Calculated properties

1. InAl3P3Sb (R3m, #160), Si_{Al} defect (next to 4 P), 1-in-12 replacement: SevenNet-l3i5 (machine-learned potential) energy of substitution 1.23 eV
2. Ge2ZrF8 (C2/m, #12), Cl_{F} defect (site 3 of 3), 1-in-32 replacement: DFT (r2SCAN) (remark: doubtful: it includes the strain energy of another functional's geometry) energy of substitution 2.00 eV